DFT results

crystal & case & theory & remark & ΔE$_{ads}$ relative to the clean surface (positive = weaker adsorption) [eV] \\
\hline
NH2NH adsorbed on Ru(0001) precovered with 1.9 chd per nm² & 1.59 nm² cell, chd: 1,3-cyclohexadiene & RPBE//rev-vdW-DF2 & the same calculation in rev-vdW-DF2 missed its lab check on clean surfaces; the clean surface's cell may differ in width & 0.45 \\
MoF$_{6}$ adsorbed on Mo(110) with a precoverage of 5.3 CH$_{3}$ nm⁻² & 1.12 nm² of surface per periodic cell & RPBE//rev-vdW-DF2 & the same calculation in rev-vdW-DF2 missed its lab check on clean surfaces; it binds differently on the clean surface & 0.53 \\
RhCp(CO)2 adsorbed on Rh(111) precovered with 1.9 (Cp) per nm² & 1.57 nm² cell & optB88-vdW//rev-vdW-DF2 & the same calculation in rev-vdW-DF2 missed its lab check on clean surfaces; it may split as it lands & -0.05 \\
Al(C2H5)3 adsorbed on Al/Ni-terminated NiAl(110) precovered with 1.8 (Cp) per nm² & 1.64 nm² cell & RPBE//rev-vdW-DF2 & the same calculation in rev-vdW-DF2 missed its lab check on clean surfaces; the clean surface's cell may differ in width & 0.37 \\